Calculated properties

Calculations on an O atom (bonded to 2 In, 1 Ga and 1 Zn; 3.39 Å from the defect) at interstitial H (charge -1; as H on metal; nearest metals Zn at 1.6 Å, In at 1.8 Å, In at 3.2 Å, In at 3.4 Å and Ga at 3.5 Å) in amorphous In-Ga-Zn-O (In:Ga:Zn = 2:1:1) with LAK on r2SCAN geometries (remark: such values missed their lab check; a learned potential made the glass; usually not the lowest form at this charge; includes a lasting rearrangement of the glass) yield a ¹⁷O quadrupole coupling constant (C_Q) of -2.41 MHz.
With ωB97X-D3(BJ), we obtain for gaseous AsBr3⁻ (doublet, anion of: arsenic tribromide) a zero-point vibrational energy (ZPVE) of 0.049 eV.
Calculations on the reaction Ru(Me-amd)* + O* → Ru(CH3NC(CH3)NCH2)* + OH* on Ru(10-15) (Me-amd: N,N'-dimethylacetamidinate) with harmonic transition-state theory on rev-vdW-DF2 (remark: this method missed its lab check on barriers) yield a log10 of the forward rate constant in s⁻¹ at 200 °C, per site at unit coverages of -2.5, a log10 of the forward rate constant in s⁻¹ at 300 °C, per site at unit coverages of 0.1, a log10 of the forward rate constant in s⁻¹ at 400 °C, per site at unit coverages of 2.0 and a 300 °C reverse rate constant per site at unit coverages, log10(k/s⁻¹) of 0.6.
Calculations on the (11-20) inversion domain boundary with the IDB* structure in ZnS (#186) (after in-plane rigid-body translation from the ideal structure, repeat period 30 Å) with TASK on r2SCAN geometries (remark: not checked against measurements) yield a calculated band gap of the unfaulted crystal of 4.000 eV.
Calculations on a freestanding Hf0.5Zr0.5O2 membrane with (101) faces and 5 cation layers, derived from the tetragonal P42/nmc polymorph (top and bottom each with 1 extra O as peroxide per 45 Å² cell, alternating atomic layers of Hf and Zr, (hkl) in the 3.6 × 3.6 × 5.2 Å setting) with r2SCAN+rVV10 (remark: not checked against measurements) yield a deviation of the cation interplanar spacing d_1,2 from its bulk value (planes indexed from the surface, averaged over the two film surfaces) of -1.8 % and a deviation of the cation interplanar spacing d_2,3 from its bulk value (planes indexed from the surface, averaged over the two film surfaces) of -0.2 %.
With r2SCAN-D4//ωB97X-D3(BJ), we obtain for the dissociative attachment process e + W(CF3)Cl5 → Cl + W(CF3)Cl4⁻ in the gas phase (remark: not checked against measurements) a reaction threshold energy from thermochemistry at 0 K of -0.99 eV.
With PBEsol + Boltzmann transport with a constant relaxation time, we obtain for Zr2Al (#140) (r²SCAN geometry) (remark: the same calculation in r2SCAN missed its lab check on Hall coefficients for a constant mean free path) an initial slope dρ_H/dB of the ordinary Hall resistivity for B ∥ a at 295 K (negative if electron-like) of 1.47 ×10⁻¹⁰ m³/C, an ordinary weak-field Hall coefficient at 295 K with the field along the c axis (negative for electron-like carriers) of 3.51 ×10⁻¹⁰ m³/C and an orientation-averaged normal Hall coefficient at 295 K (low field, negative for n-type conduction) of 2.15 ×10⁻¹⁰ m³/C.
Calculations on a single aluminum atom adsorbed on a suspended GaSe monolayer with HSE (remark: not checked against measurements) yield a binding energy of the free neutral atom to the sheet (positive if bound) of 0.66 eV.
With HSE06 on r2SCAN+rVV10 geometries, we obtain for 2H-WSe2 (space group P63/mmc) doped with 2.0×10²¹ cm⁻³ tantalum occupying 12.5% of the tungsten sites (layered bulk, neutral dopants in a periodic supercell, undoped r2SCAN+rVV10 lattice parameters, without SOC) (remark: this method missed its lab check) an optical mass m_opt of the pristine host in the rigid-band approximation (RBA) at equivalent hole doping of 0.838 mₑ and a rigid-band unscreened plasma energy of the pristine host at equal hole density of 1.82 eV.
Calculations on an O atom (bonded to 2 In and 2 Zn at 2.09 to 2.13 Å) in In-Zn-O in the amorphous phase (In:Zn at. ratio 1:1) (quenched structure 3, no defects) with r2SCAN with semicore states (remark: such values missed their lab check; a learned potential made the glass) yield a ¹⁷O quadrupole coupling constant (C_Q) of 3.21 MHz.
Calculations on a free-standing HfO2 slab (parent phase: polar orthorhombic Pca21, orientation: (100), cation layers: 3) (polar axis [001], no adsorbates) with r2SCAN+rVV10 (remark: not checked against measurements; it may have no barrier to the lower form; only metastable) yield a polar displacement at the film center normalized to the bulk value (along the bulk polar direction) of 85 %, a magnitude of the in-plane cation–anion polar displacement at the film center of 0.245 angstrom and a magnitude of the out-of-plane cation–anion polar displacement at the film center of 0.000 angstrom.
With DD-r2SCAN, we obtain for substitutional Li on the Zn site in InGaZnO4 (#10) (ordered cation arrangement, most stable geometry at each charge q) (remark: not checked against measurements) an acceptor level (0/1-) above Ev of 1.24 eV, a pressure coefficient of the (0/-1) transition level relative to the valence band maximum of -19 meV/GPa and a pressure coefficient of EC − ε(0/-1) of 42 meV/GPa.